Computed values

## normal spinel Al2MgO4, Rh incorporated on the Al sublattice
DD-RSH-CAM results
remark: this charge state isn't settled
nearest-neighbour Rh–O distance, charge state 0: 2.01 Å
Rh dopant offset from the lattice site at q = 0: 0.00 Å
nearest-neighbour Rh–O distance, charge state -1: 2.07 Å
Rh dopant offset from the lattice site at q = -1: 0.00 Å
nearest-neighbour Rh–O distance, charge state -2: 2.09 Å
Rh dopant offset from the lattice site at q = -2: 0.01 Å

## ferroelectric NbLiO3 (R3c), Rh incorporated on the Nb sublattice
HSE06 results
remark: this charge state isn't settled
nearest-neighbour Rh–O distance, charge state +4: 1.79 Å
Rh dopant offset from the lattice site at q = +4: 0.62 Å
nearest-neighbour Rh–O distance, charge state +1: 1.82 Å
Rh dopant offset from the lattice site at q = +1: 0.09 Å
nearest-neighbour Rh–O distance, charge state 0: 1.79 Å
Rh dopant offset from the lattice site at q = 0: 0.12 Å